Computed values

| Crystal | Theory | Poisson's ratio from the Hill-averaged bulk and shear moduli | lab value |
|---|---|---|---|
| simple cubic Sb | LDA | 0.317 | Sb (R-3m): Poisson's ratio 0.33 (293 K) |